Calculated properties

orthorhombic nickel silicide NiSi (Pnma, orthorhombic), MnP-type structure, axes b < a < c, in tension along [101], other stresses relaxed; DFT-r2SCAN (remark: not checked against measurements; not well converged with the k-mesh, so an early peak may not be real; the crystal gives way abruptly); engineering tensile strain at peak stress 3.8 %
the gas-phase dissociative ionization e⁻ + TaCl3(NMe2) → TaCl3⁺ + NMe2 + 2 e⁻; ωB97M-V//ωB97X-D3(BJ) (remark: not checked against measurements); thermochemical onset at 0 K 11.39 eV
tetragonal iridium oxide IrO2 (P42/mnm, tetragonal), vacancy-mediated migration of W, on Ir's site, paired with a vacancy of Ir; PBEsol on r2SCAN geometries (remark: not checked against measurements); binding energy of the solute–vacancy pair (positive values mean binding) 2.03 eV
In-Ga-Zn oxide (amorphous, 1:1:2 metal atomic ratio), O atom (bonded to 1 In, 1 Ga and 1 Zn; 1.95 Å from the defect) at interstitial H (charge +1; as a hydroxyl; nearest metals Ga at 2.3 Å, Zn at 2.4 Å, Ga at 2.7 Å, Zn at 2.9 Å and Ga at 3.6 Å); HSE06 on r2SCAN geometries (remark: such values missed their lab check; a learned potential made the glass); electric quadrupole coupling constant C_Q of the O-17 nucleus -3.89 MHz
Ga-Zn-O in the amorphous phase (Ga:Zn at. ratio 1:2), Zn atom (neighbours O at 1.95, 1.97, 1.97 and 1.98 Å; nearest metal Zn at 2.85 Å; 3.56 Å from the defect) at interstitial H (charge 0; as H on metal; nearest metals Zn at 1.7 Å, Zn at 1.9 Å, Ga at 2.9 Å, Zn at 3.6 Å and Ga at 3.7 Å); DFT-r2SCAN (remark: a learned potential made the glass; the structure isn't a minimum in HSE06; the isotropic part lacks core polarization; this form is never the stable one in HSE06); ⁶⁷Zn isotropic hyperfine parameter A_iso -4.2 MHz; ⁶⁷Zn HFC tensor principal value of least magnitude -3.7 MHz; principal ⁶⁷Zn HFCC (middle in magnitude) -3.9 MHz; largest-magnitude principal component of the zinc-67 hyperfine interaction -4.9 MHz
Ru(C2H5)Cp(CO)2 adsorbed on Ru(10-15); optB88-vdW//rev-vdW-DF2 (remark: the same calculation in rev-vdW-DF2 missed its lab check on binding energies); G_ads (harmonic), 10 Pa, 200 °C -1.90 eV; G_ads (harmonic), 10 Pa, 300 °C -1.58 eV; G_ads (harmonic), 10 Pa, 400 °C -1.26 eV
the aqueous cleavage of the Si-O bond of SiH(OH)2-OSiH3 (a cluster model of hydrogen silsesquioxane) by F⁻, 3 further explicit waters, etchant at 1 mol/L, associative path; B3LYP-D4/C-PCM (remark: this method missed its lab check); free energy rise between the two structures that determine the ωB97M-V barrier (25 °C) 64.8 kJ mol⁻¹
Cu vacancy on Al-terminated C2/m CuAl(110), ideal cut, lowest-energy termination, cell with β = 125°; RPBE + transition-state theory with r2SCAN vibrations (remark: the same calculation in r2SCAN missed its lab check on pure metals' adatoms; its lowest form is Al vacancy plus Al on Cu's site; a lower path may exist; a lower form of the defect may exist; may depend on the cell's size; this ideal face wouldn't be stable in equilibrium; the path runs obliquely to this direction); log₁₀(D_⊥ / cm² s⁻¹) of the defect at 300 °C, perpendicular to [1-10] -11.4
amorphous Ta2O5 with 4.7×10¹⁴ OH/cm², reaction [C4H9O3P]H* + Hf(NMe2)4 → [C4H9O3P]Hf(NMe2)3* + HNMe2 (Hf(NMe2)4 = tetrakis(dimethylamido)hafnium) at a full inhibitor layer of butylphosphonic acid (bound by BuPO3H2 + OH* → PC4H10O3* + H2O; 4.7 per nm²), less one molecule per cell,, 1.27 nm² cell; rev-vdW-DF2//r2SCAN+rVV10 (remark: not checked against measurements; one patch of a glass that a learned potential made; the reference layer relaxed to a lower form; the slab has a lower form); E_TS relative to the separated reactants -0.71 eV; ΔE‡ (from the adsorbed state) 0.01 eV; reaction energy to the adsorbed products, relative to the separated reactants -1.51 eV; energy of the separated products relative to the separated reactants -1.14 eV
a-SiO2 surface at a coverage of 4.1 OH/nm², band of the symmetric C-H stretch of CH2 bonded to two C (mixed with the symmetric C-H stretch of CH2 bonded to C and Si; one mode per cell) at the reacting site after the step O-H* + Si(nPr)Cl3 → O-Si(nPr)Cl2* + HCl, 1.5 nm² cell; DFT-PBEsol (remark: such values missed their lab check in r2SCAN+rVV10; one small patch, and a learned potential made the glass; the product may have lower forms); harm. freq. 2951 1/cm
Si-I, defect pair of a Si vacancy and the Cl interstitial (V(Si)–Cl(i)), in its lowest form at each charge; DFT-HSE06; defect relaxation volume in charge state +2 at E_F = E_VBM 11.0 Å³; relaxation volume of the defect with charge +2, electron chemical potential at the CBM 5.3 Å³; minimum dE_f/dε over defect orientations for biaxial tensile strain in the (001) plane, q = +2, E_F at the VBM -97 meV/%; biaxial strain coefficient of the defect formation energy ((001) plane, tensile positive), highest value over all orientations, charge state +2, Fermi energy at the valence-band edge -59 meV/%; lowest slope of formation energy vs. tensile strain among defect orientations, uniaxial stress along [110], charge +2, Fermi level at the valence band maximum -46 meV/%; upper limit over orientations of the formation energy vs. tensile strain slope, uniaxial stress along [110], charge +2, Fermi energy at the valence band edge -9 meV/%
3C-SiC (F-43m), Si on C's site, in its lowest form at each charge; DFT-HSE06 (remark: not checked against measurements); defect relaxation volume for q = 0 15.5 Å³; dE_f/dε for biaxial strain in the (001) plane, tension positive, q = 0 -297 meV/%; dE_f/dε (uniaxial stress ∥ [110], tensile ε > 0, q = 0) -157 meV/%
an isolated pair of neutral Na and Mg atoms, lowest electronic state found, spin-unrestricted; scalar-relativistic r2SCAN; spin-squared expectation value ⟨S²⟩ at 0.8 Å 0.77; spin-squared expectation value ⟨S²⟩ at 0.9 Å 0.77; spin-squared expectation value ⟨S²⟩ at 1 Å 0.77; spin-squared expectation value ⟨S²⟩ at 1.1 Å 0.77; spin-squared expectation value ⟨S²⟩ at 1.2 Å 0.77; spin-squared expectation value ⟨S²⟩ at 1.3 Å 0.77
the reaction CH2CH2I* → CH2CHI* + H* on Ir(111); harmonic transition-state theory on rev-vdW-DF2 (remark: this method missed its lab check on barriers); log10(k_f/s⁻¹) at 200 °C 2.1; log10(k_f/s⁻¹) at 300 °C 4.1; log10(k_f/s⁻¹) at 400 °C 5.5; log10 of the reverse rate coefficient in s⁻¹ per surface site at 300 °C, for unit coverages of the reacting species 3.6
single Ru adatom on one pseudomorphic layer of Ir grown on Rh(111); DFT-PBEsol (remark: the same calculation in r2SCAN+rVV10 missed its lab check on metal adatoms; functionals disagree on its spin; the added element's arrangement is assumed); ΔE_ads from the free atom (negative = exothermic) -5.696 eV
wurtzite CdSe, F substitutional on Se (FSe), with the pure elements as reservoirs; rev-vdW-DF2 with HSE06 band edges (remark: not checked against measurements); formation energy (E_F = E_g/2) -1.78 eV; most stable charge state with the Fermi level at midgap 1 e
wurtzite AlN with La on 33.3% of the cation sites, (0001) film at +2% biaxial strain, one quasi-random Al32La16N48 cell; r2SCAN+rVV10 (remark: not checked against measurements); lattice constant a 3.445 Å; cell length c 5.310 Å
In-Ga-Zn oxide (amorphous, 4:1:1 metal atomic ratio), O atom (neighbours In at 2.12 Å (which has 5 O), In at 2.20 Å (5 O), In at 2.20 Å (6 O), In at 2.22 Å (6 O); 3.11 Å from the defect) at an O vacancy (charge +1; the missing O was bonded to 4 In; nearest metals In at 2.2 Å, In at 2.3 Å, In at 2.5 Å, In at 2.7 Å and Ga at 3.3 Å); HSE06 on r2SCAN geometries (remark: a learned potential made the glass; it may ionize in a larger cell; this form is never the stable one in HSE06); s-channel spin population in the atom's projector augmented-wave sphere 0.010 electrons; p-orbital spin population in the atom's PAW sphere 0.052 electrons
one additional O atom incorporated in an amorphous WSi2 matrix, in one cell, at the highest saddle of the easiest endless path, with nearby atoms Si 1.76, Si 1.92, W 2.42, W 2.47, W 2.66 Å away, without zero-point energy; RPBE on rescaled r2SCAN geometries (remark: not checked against measurements; for H in metallic glasses such barriers are mostly above the measured ones; a learned potential made the glass); per-atom activation energy of the permeation coefficient with spin-triplet O2 gas as the reference -0.02 eV; E_a,diff 2.75 eV
interstitial H in amorphous In2O3, 180-atom sample no. 5, Fermi level at the conduction band minimum, against ½H2; DD-PBE0 (remark: a learned potential made the glass; the activation energy is too high, to judge by measurements); formation plus migration energy for long-range diffusion, from the lowest-energy site, charge state +1 -0.03 eV
gaseous SnF(dmamp), name: (1-dimethylamino-2-methyl-2-propoxo)fluorotin; ωB97X-D3(BJ); d(Sn–F) 1.988 Å; d(Sn–O) 2.003 Å; d(Sn–N) 2.360 Å; angle F-Sn-N 83 degrees; angle F-Sn-O 97 degrees; angle N-Sn-O 75 degrees
bare Cu(111), reaction [C2H5S]* + Ru(tmm)(CO)3 → [C2H5S]Ru(tmm)(CO)2* + CO (Ru(tmm)(CO)3 = tricarbonyl(trimethylenemethane)ruthenium) at a full inhibitor layer of ethanethiol (bound by EtSH → C2H5S* + ½ H2; 6.1 per nm²), less one molecule per cell,, 1.48 nm² cell, gas at 10 Pa; transition-state theory on optB88-vdW//r2SCAN+rVV10 (remark: not checked against measurements; from a constrained structure, not a true saddle; with estimated vibrations); log10(r_net / s⁻¹) per site at 150 °C, competing reactions neglected -16.5; log10(r_net / s⁻¹) per site at 250 °C, competing reactions neglected -13.5; log10(r_net / s⁻¹) per site at 350 °C, competing reactions neglected -11.4
gas-phase reaction Al(N(CH3)2)Br2 → Al(N(CH3)2)Br + Br; ωB97M(2)//PBE0-D3(BJ) (remark: not checked against measurements); heat of reaction, ΔH, at 298 K 424.5 kJ mol⁻¹
gaseous Mn(CO)⁻, quintet, anion of: carbonylmanganese; ωB97X-D3(BJ); net atomic charge of manganese in the Hirshfeld scheme -0.60 e; charge on the carbonyl ligand from Hirshfeld population analysis -0.40 e; Mn Hirshfeld spin population 4.57; Hirshfeld spin density on the CO ligand -0.56
AlMe3 adsorbed on hydroxylated rutile SnO2(110), with 4.7 terminal OH and 4.7 bridging OH per nm², coverage 0.78 per nm², intact; r2SCAN+rVV10 (remark: at best metastable, as a reacted form is lower in r2SCAN+rVV10); shortest Al-O bond length between adsorbate and surface 1.90 Å; largest Al-C bond length change upon adsorption 0.043 Å
perovskite CaTiO3, (110) film clamped to the lattice of SrRuO3, space group Pna21, pseudocubic axes a ≤ b; DFT-PBEsol (remark: not checked against measurements; the cell is polar, so this may be a frozen ferroelectric's response); ionic polarization calculated from formal charges 17.7 μC/cm²
HCN* → CN* + H* on the Al-terminated RuAl(100) surface; RPBE//rev-vdW-DF2 (remark: the saddle has no imaginary mode on a rigid slab); intrinsic activation energy of the surface step, from the adsorbed reactant 0.95 eV; E_TS − E(gas-phase reactant) 0.15 eV
reduced-density amorphous InGaZnO4 (ρ = 5.24 g cm⁻³), random atom, defect-free; r2SCAN ΔSCF (remark: not checked against measurements; a learned potential made the glass); Zn 2p ⟨ΔE_b⟩ over 16 sites (zero at the mean Zn binding energy of the film without defects) 0.16 eV; Zn 2p chemical shift with respect to the average Zn 2p binding energy in the defect-free film, lowest of 16 sites -0.48 eV; E_b(Zn 2p, highest of 16 sites) − E_b(Zn 2p, defect-free film mean) 0.82 eV; 1-sigma scatter of the zinc 2p core-electron binding energy shift (ΔCEBE) across 16 sites 0.37 eV
substitutional N atom occupying the O site at the (11-20) wall between 180° domains in R3c LiNbO3, the Y wall, charge -1, defect at (0.25, 0.625, 0.875) of the non-polar parent's rhombohedral cell, one defect per 82 Å² of wall; HSE06 on r2SCAN+rVV10 geometries (remark: not checked against measurements; uncorrected for its images' field, which can attract the wall); barrier to the wall stepping through the defect in the more favorable direction 0.069 eV; migration barrier for the domain-wall step through the defect, harder direction 0.176 eV; overall barrier to wall passage through the defect, lower-barrier direction 0.392 eV; highest overall energy barrier for domain-wall motion past the defect in the harder direction 0.429 eV
tetragonal Y2Cu2In intermetallic (P4/mbm, tetragonal), r2SCAN structure; LAK; specific Sharvin conductance, (001) plane 0.677 ×10¹⁵ S/m²; specific Sharvin conductance, (100) plane 0.446 ×10¹⁵ S/m²; specific Sharvin conductance, (110) plane 0.424 ×10¹⁵ S/m²; specific Sharvin conductance, (101) plane 0.679 ×10¹⁵ S/m²; specific Sharvin conductance, (111) plane 0.663 ×10¹⁵ S/m²
In–N bond cleavage in [In(OH)3–NH2]⁻ (a cluster model of InN in alkaline solution) by aqueous OH⁻, 3 further explicit waters, etchant at 1 mol/L, hydrolysis; r2SCAN-D4/SMD//B3LYP-D4 (remark: this method missed its lab check; continuum solvation is poor at so high a charge; includes the metal's uptake of water; the metal may hold too few waters); Gibbs free energy of the reactant complex relative to the separated reactants at 25 °C -43.4 kJ mol⁻¹; G(TS) − ΣG(isolated reactants) for In–N bond cleavage at 25 °C -20.2 kJ mol⁻¹; Gibbs free energy of the product complex relative to the separated reactants at 25 °C -33.7 kJ mol⁻¹
polar Pca2₁ HfO2 with cation-site fractions of 6.25% In and 6.25% Nb, stress-free, one quasi-random Hf28In2Nb2O64 cell, uniform polarization reversal with the polar and spacer layers swapping roles; DFT (LDA) (remark: the same calculation in r2SCAN+rVV10 missed its lab check; real films switch at far lower fields); intrinsic E_c from the steepest slope of the path (forward) 18.9 MV/cm; homogeneous-switching coercive field from the path's steepest slope, backward 19.2 MV/cm